r2SCAN with semicore states gives an O atom (bonded to 3 In and 1 Ga at 1.95 to 2.34 Å) in amorphous InGaZnO4 (cooled at 3 K/ps) (defect-free, quenched sample 7) (remark: such values missed their lab check; a learned potential made the glass) a quadrupole coupling C_Q of ¹⁷O of -2.72 MHz.